Compound  System  Functional  Remark  Result
amorphous InGaZnO4 of low density (5.53 g/cm³)  In atom (bonded to 5 O; 3.98 Å from the defect) at an O vacancy holding one H (charge -1; as H on metal; the missing O was bonded to 1 In, 1 Ga and 2 Zn; nearest metals Zn at 1.9 Å, Ga at 1.9 Å, In at 2.3 Å, Zn at 2.4 Å and Ga at 3.5 Å)  LAK on r²SCAN geometries  such values missed their lab check, which had only other elements; a learned potential made the glass; it may ionize in a larger cell; metals trap two of the electrons, and in HSE06 such forms are almost never as stable as charge +1  ¹¹⁵In nuclear quadrupole coupling constant (C_Q) 133 MHz
a-InGaO (In:Ga = 3:1)  In atom (bonded to 5 O; 3.63 Å from the defect) at an O vacancy holding two H (charge 0; as two H on metals; the missing O was bonded to 3 In; nearest metals In at 1.9 Å, In at 2.1 Å, In at 2.1 Å, In at 3.7 Å and In at 3.7 Å)  r²SCAN  such values missed their lab check, which had only other elements; a learned potential made the glass  ¹¹⁵In nuclear quadrupole coupling constant (C_Q) -280 MHz; asymmetry parameter η of the electric field gradient tensor 0.15